{"formula": "formation of CH3CH(CH3)O* and H* from CH3CH(CH3)OH* on the Rh(111) slab with Cp preadsorbed at a surface density of 1.9 nm⁻²", "case": "1.57 nm² cell", "xc": "optB88-vdW//rev-vdW-DF2", "remark": "the same calculation in rev-vdW-DF2 missed its lab check on clean surfaces' barriers", "activation barrier from the adsorbed reactant [eV]": 0.62}
{"formula": "loss of one H from adsorbed AlH3(N(CH3)3) to adsorbed AlH2(N(CH3)3) plus adsorbed H on the Mo(110) surface precovered with 8.0 Cl per nm²", "case": "1.12 nm² cell", "xc": "r2SCAN+rVV10//rev-vdW-DF2", "remark": "the same calculation in rev-vdW-DF2 missed its lab check on clean surfaces' barriers; the layer rearranges into a higher form than its reference, and a lower one may exist; it may split as it lands; the barrier may be too high, as the path starts above the reactants' lowest state; the saddle has no imaginary mode on a rigid slab", "activation barrier from the adsorbed reactant [eV]": 0.40}
{"formula": "the reaction Ir(CH2CHCH2)(CO)3* → Ir(CH2CHCH)(CO)3* + H* on Ir(111) precovered with 5.6 NH per nm²", "case": "1.61 nm² cell", "xc": "rev-vdW-DF2", "remark": "this method missed its lab check on clean surfaces' barriers; a bond is so stretched that an adsorbate may be little more than its pieces; a ligand is bound by another atom than usual; the layer rearranges into a higher form than its reference, and a lower one may exist; an adsorbed state may be short-lived; the layer has a lower arrangement that the search missed; the barrier may be far too high, as the path may not begin at the reactant's lowest pose; the search may have missed a lower arrangement of the layer", "activation barrier from the adsorbed reactant [eV]": 0.71}